{"formula": "lacunar spinel Mo4GaSe8", "case": "Fe_Ga, 1 out of 4", "xc": "r2SCAN", "density of states within about 0.4 eV of the Fermi level [states/eV per atom]": 0.454, "spin polarisation near the Fermi level [%]": -15.78, "net spin moment of the cell [μB]": 8.966, "largest spin moment on one atom [μB]": 3.642}